DFT results

Compound, Space group, System, Theory, Third- to second-order force ratio F_3/F_2 in percent at classical thermal displacements, Percent 4-phonon contribution to τ⁻¹ of heat-carrying phonons, Percent of lattice heat conduction due to interband phonon tunneling
Ag2CoCr2S6, C2/m, for T = 600 K, r²SCAN, 25, 28, 8
Tl6TeO6, R-3, for T = 300 K, r²SCAN, 18, 25, 37
monazite-type calcium sulphate, -, for T = 300 K, r²SCAN, 13, 19, 27
wurtzite indium(III) antimonide, -, for T = 300 K, r²SCAN+rVV10, 19, 27, 0.00
hexagonal antiperovskite Ba3SbN, -, for T = 300 K, r²SCAN+rVV10, 17, 14, 9
Cs2PtC2, P-3m1, for T = 600 K, r²SCAN, 26, 31, 8
MgIn2VO6, P1, for T = 300 K, r²SCAN+U, 16, 5, 5
thortveitite (scandium pyrosilicate), -, for T = 600 K, r²SCAN, 19, 22, 15
FeTeS, Pmn21, at 600 K, r²SCAN, 16, 5, 1
MgNiF5, P2_1/c, for T = 600 K, r²SCAN+U, 25, 16, 43
SrTcO3, Pnma, at 600 K, r²SCAN, 21, 18, 23
MgGaAlS4, I-4, for T = 600 K, r²SCAN, 24, 12, 3